{"formula": "YCuBC", "sg": "P4/nmm", "case": "Ni substituting for Cu, 1 in 8", "xc": "DFT (LDA)", "density of states within about 0.4 eV of the Fermi energy [states/eV per atom]": 0.302}
{"formula": "1T-titanium(IV) selenide", "case": "C_Se defect, on 1 of 18 sublattice sites", "xc": "rev-vdW-DF2", "density of states within about 0.4 eV of the Fermi energy [states/eV per atom]": 0.290}
{"formula": "monoclinic TaSn2PtSe8", "sg": "Pm", "case": "V_Se^0 defect (site 6 of 8), 36-atom supercell", "xc": "rVV10", "density of states within about 0.4 eV of the Fermi energy [states/eV per atom]": 0.266}
{"formula": "tetragonal HfNi2Si2", "sg": "P4/nmm", "xc": "MS-PBEl", "density of states within about 0.4 eV of the Fermi energy [states/eV per atom]": 0.441}
{"formula": "Mg3Pt12Au", "sg": "P4/mmm", "case": "Li substituting for Mg (site 1 of 2), 1 in 6", "xc": "DFT-HSE06", "density of states within about 0.4 eV of the Fermi energy [states/eV per atom]": 0.626}
{"formula": "cubic AgGa7", "sg": "Fm-3m", "case": "Al_Ga defect (next to 12 Ga), on 1 of 28 sublattice sites", "xc": "SG4", "density of states within about 0.4 eV of the Fermi energy [states/eV per atom]": 0.386}
{"formula": "cubic W4AlSe8", "sg": "F-43m", "case": "Cl_Se defect (4-fold site), on 1 of 16 sublattice sites", "xc": "mBEEF", "remark": "doubtful: the cells may differ in a second way, such as a distortion that only some of them made, so their differences needn't come from the stated change", "density of states within about 0.4 eV of the Fermi energy [states/eV per atom]": 0.420}
{"formula": "tetragonal ZrNbGe2Sb2", "sg": "P4mm", "case": "Nb_Zr^0 defect, 24-atom supercell", "xc": "optB88-vdW", "density of states within about 0.4 eV of the Fermi energy [states/eV per atom]": 0.317}
{"formula": "orthorhombic Y5Ni2Bi", "sg": "Fmmm", "case": "V_Bi^0 defect, 32-atom supercell", "xc": "DFT-r2SCAN", "density of states within about 0.4 eV of the Fermi energy [states/eV per atom]": 0.951}
{"formula": "D03 triiron silicide", "case": "Pd_Fe defect (next to 8 Fe), 4.17% Pd-doped", "xc": "DFT-PBEsol", "density of states within about 0.4 eV of the Fermi energy [states/eV per atom]": 0.918, "spin polarization around the Fermi energy [%]": 14.86, "total spin moment m_s of the cell [μ_B]": 36.52, "maximum site-projected spin moment [μ_B]": 2.492}
{"formula": "tetragonal ordered Ba0.75Sr0.25Mg", "sg": "P4/mmm", "xc": "LAK", "density of states within about 0.4 eV of the Fermi energy [states/eV per atom]": 0.924}
{"formula": "rhombohedral SrPd2Ga", "sg": "R-3m", "case": "V_Sr^0 defect (16-fold site), 48-atom supercell", "xc": "HISS", "density of states within about 0.4 eV of the Fermi energy [states/eV per atom]": 0.334}
{"formula": "Sm3InN", "sg": "Pm-3m", "case": "Tl substituting for In, 1 in 8", "xc": "DFT-PBEsol", "density of states within about 0.4 eV of the Fermi energy [states/eV per atom]": 4.140, "spin polarization around the Fermi energy [%]": 83.55, "total spin moment m_s of the cell [μ_B]": 137.2, "maximum site-projected spin moment [μ_B]": 5.357}
{"formula": "rock-salt lutetium monobismuthide", "xc": "DFT-r2SCAN", "density of states within about 0.4 eV of the Fermi energy [states/eV per atom]": 0.123}
{"formula": "211 MAX phase vanadium aluminium carbide", "case": "Ag_Al defect, on 1 of 8 sublattice sites", "xc": "DFT-r2SCAN", "density of states within about 0.4 eV of the Fermi energy [states/eV per atom]": 0.572}
{"formula": "tetragonal TaNb2CrN2", "sg": "P4/nmm", "xc": "DFT-PBEsol", "density of states within about 0.4 eV of the Fermi energy [states/eV per atom]": 0.545}
{"formula": "In5NP3Sb", "sg": "Cm", "xc": "DFT-PBEsol", "density of states within about 0.4 eV of the Fermi energy [states/eV per atom]": 0.094}
{"formula": "tetragonal Fe4Ni3Pt", "sg": "I4/mmm", "xc": "DFT-PBEsol", "density of states within about 0.4 eV of the Fermi energy [states/eV per atom]": 0.822, "spin polarization around the Fermi energy [%]": -29.15, "maximum site-projected spin moment [μ_B]": 2.634, "MCA energy (positive for easy-axis anisotropy) [meV per atom]": 0.152, "volumetric magnetocrystalline anisotropy K_mc (positive for easy axis, negative for easy plane) [MJ/m³]": 2.120, "orbital magnetic moment μ_L of the most magnetic species [μ_B]": 0.059}
{"formula": "tetragonal ZrIr5P", "sg": "P4/mmm", "xc": "DFT-HSE06", "density of states within about 0.4 eV of the Fermi energy [states/eV per atom]": 0.352}
{"formula": "cubic Pt7Al", "sg": "Fm-3m", "case": "V_Al^0 defect, 32-atom supercell", "xc": "DFT-r2SCAN", "density of states within about 0.4 eV of the Fermi energy [states/eV per atom]": 0.972}
{"formula": "W2TiMoTe8", "sg": "P3m1", "case": "neutral W vacancy (site 2 of 2), 36-atom cell", "xc": "HSEsol", "density of states within about 0.4 eV of the Fermi energy [states/eV per atom]": 0.338}
{"formula": "orthorhombic Cu2HgSnS2Te2", "sg": "Fmm2", "case": "Na_Hg defect, on 1 of 4 sublattice sites", "xc": "BEEF-vdW", "density of states within about 0.4 eV of the Fermi energy [states/eV per atom]": 0.346}
{"formula": "AlB2-type NbB2", "sg": "P6/mmm", "case": "Al substituting for B, 2.78% Al", "xc": "r²SCAN+SOC", "density of states within about 0.4 eV of the Fermi energy [states/eV per atom]": 0.331}
{"formula": "tetragonal AgCu2", "sg": "I4/mmm", "case": "V_Cu^0 defect, 27-atom supercell", "xc": "AM05", "density of states within about 0.4 eV of the Fermi energy [states/eV per atom]": 0.281}